Calculated properties

Calculations on monoclinic ZrSi5Ge6 in C2, monoclinic with DFT (PBEsol) yield a theoretical density of 4.104 g/cm^3, an average nearest-neighbor distance of 2.418 Å, a lattice constant a of 12.66 Å, a unit-cell parameter b of 5.701 Å, a lattice parameter c of 7.872 Å and a ∠(a, c) of the conventional cell of 108.1 °.

With DFT (PBEsol), we obtain for trigonal ordered Hg0.25Mg0.75S0.5Se0.5 in P3m1, trigonal a θ_D^el of 223.9 K.

With DFT (r2SCAN), we obtain for Cs2LaTa2O8 in P4/mmm (remark: doubtful: it includes the strain energy of another functional's geometry) an enthalpy of formation of -2.80 eV/atom.

With DFT (PBEsol), we obtain for rhombohedral TiHf3C3N in R3m, rhombohedral (biaxially strained by +1% in the (0001) plane) a cell volume per atom of 11.7 Å³ per atom.